DFT results

Task: estimate the r²SCAN shifted to the HSE06 gap result for Rb2EuGaSi4O12 [C2/c, No. 15].
Answer: refractive index at long wavelengths 1.54, electronic permittivity 2.38, refractive index at 589 nm 1.55, birefringence at long wavelengths 0.032, birefringence at 589 nm 0.038 and Abbe number 60